1. a-InGaZnO4 (low density, 4.75 g/cc), In atom (neighbours O at 2.03, 2.12 and 2.16 Å; H at 1.71 Å; nearest metal Zn at 3.03 Å; 1.71 Å from the defect) at an O vacancy holding two H (charge +2; as one H on metal and a hydroxyl; the missing O was bonded to 2 In and 1 Zn; nearest metals In at 2.0 Å, Zn at 2.5 Å, Zn at 2.8 Å, Zn at 3.7 Å and Ga at 4.0 Å): LAK on r²SCAN geometries (remark: such values missed their lab check, which had only other elements; a learned potential made the glass; includes a lasting rearrangement of the glass) quadrupole coupling C_Q of ¹¹⁵In -459 MHz, field-gradient asymmetry η 0.08